Mg substituting for Be in BeCdSe2 [Pmn21] (1 in 8) was studied in GGA-PBEsol, where its energy of substitution equals -0.84 eV.

The (110) surface of full-Heusler Sr2AuBi (t_film = 5.6 Å) was studied in GGA-PBEsol, where its ionisation energy equals 3.08 eV.

ScBiO4 [Cmmm] was studied in MACE-MPA-0 (machine-learned potential), where its arithmetic mean of the Voigt and Reuss shear moduli equals 67.45 GPa, its isotropic Young's modulus in the Voigt–Reuss–Hill (VRH) scheme equals 174.6 GPa, its VRH Poisson's ratio equals 0.294, its longitudinal acoustic velocity (polycrystalline average) equals 5.948 km/s, its S-wave velocity of the polycrystalline material equals 3.213 km/s and its Debye temperature from elastic wave velocities equals 448.8 K.

Within HSE06 hybrid DFT, fluorine at the oxygen position (F(O)) in hexagonal O1 Sc3 Zn1 [#176] (1 out of 6) (remark: doubtful) is found to have an energy of substitution of 1.69 eV.

A neutral nickel-on-phosphorus antisite defect (Ni(P)) in tetragonal Ni6 P2 Sr1 [#123] (supercell size: 36 atoms) was studied in r2SCAN meta-GGA (remark: doubtful), where its net spin magnetization integrated over the cell equals 7.938 μ_B.

Within HSE06 hybrid DFT, Ag substituting for W in WGe2 [I4/mmm] (1 in 9) is found to have a density of states within about 0.4 eV of the Fermi energy of 0.169 states/eV per atom.

The (100) surface of tetragonal In3 Ti1 Zr4 [#139] (t_film = 8.7 Å) was studied in HSE06 hybrid DFT, where its vacuum work function equals 3.80 eV.

CaMg3Mo4O16 [C2] was studied in r2SCAN meta-GGA (remark: doubtful), where its mh* (harmonic average over directions) equals 2.866 mₑ.

The (110) surface of orthorhombic Cs2 Ni3 S4 [#69] (t_film = 5.0 Å) was studied in HSE06 hybrid DFT (remark: doubtful: the cells may differ in a second way, such as a distortion that only some of them made, so their differences needn't come from the stated change), where its electron affinity equals 1.90 eV.

Zinc at the aluminum position (Zn(Al)) in rhombohedral Al1 Cr3 Hf2 [#166] (1 out of 4) was studied in SOGGA, where its energy of substitution equals 0.58 eV.

Within HSE06 hybrid DFT, a neutral copper vacancy defect (Vac(Cu)) (site 1 of 2) in monoclinic ordered CuIn0.5Al0.5SSe [#5] (32-atom supercell, referenced to the pure elements) (remark: doubtful: it includes the strain energy of another functional's geometry) is found to have a defect formation energy of 1.52 eV.

hexagonal Cu1 Nb2 Zn3 [#194] was studied in r2SCAN+rVV10, where its density of states within about 0.4 eV of the Fermi energy equals 0.802 states/eV per atom.

Within r2SCAN meta-GGA, the (100) surface of tetragonal Nb4 Rh1 Ti4 [#139] (t_film = 9.6 Å) is found to have a vacuum work function of 3.40 eV.

orthorhombic Co1 Mn1 Ni3 Pt4 [#44] was studied in r2SCAN meta-GGA, where its density of states within about 0.4 eV of the Fermi energy equals 0.870 states/eV per atom, its electron spin polarization in an energy window around EF equals -38.85 %, its largest atomic spin magnetic moment equals 3.811 μ_B and its MnPt4Ni4–MnPt4Co4 mixing energy (I4/mmm endmembers as reference) equals -2.913 meV per atom.

A neutral V-on-Al antisite in V2Al [I4/mmm] (27-atom cell) was studied in SCAN+rVV10, where its density of states within about 0.4 eV of the Fermi energy equals 0.980 states/eV per atom.

Within PET-OMat-S (machine-learned potential), Hg4STe3 [Cm] is found to have a volume of 34.4 Å³ per atom.

monoclinic Ag3 Ba1 O6 Sr2 [#12] was studied in HSE06 hybrid DFT, where its formation energy from the elements equals -1.37 eV per atom.

Within PBEsol+U, orthorhombic dicadmium stannate is found to have a theoretical largest Eg near the Fermi energy of 0.486 eV and a theoretical energy of the lowest unoccupied state relative to the highest occupied state of 0.486 eV.

Within r2SCAN meta-GGA, tetragonal Ag3 Cu2 [#123] is found to have a formation energy from the elements of 0.06 eV per atom.

Within HSE06 hybrid DFT, triclinic Ca3 Pd2 Sr2 [#2] is found to have a theoretical bandgap of 0.00 eV.

monoclinic Nb9 Ta2 [#12] was studied in DFT-LDA, where its density of states within about 0.4 eV of the Fermi energy equals 1.355 states/eV per atom.

triclinic Al4 O11 S1 Sc4 [#1] (widely separated impurity pair) was studied in HSE06 hybrid DFT, where its lattice parameter a equals 7.416 Å, its cell length b equals 7.294 Å, its cell length c equals 7.394 Å and its d_min(S–S) equals 4.426 Å.

Within r2SCAN meta-GGA, a neutral Ru vacancy in Mo3Ru [Pm-3n] (32-atom cell) is found to have a density of states within about 0.4 eV of the Fermi energy of 1.010 states/eV per atom.

The (101) surface of tetragonal Au1 Ru4 Sc5 [#123] (t_film = 9.4 Å) was studied in HSE12, where its theoretical bandgap equals 0.00 eV.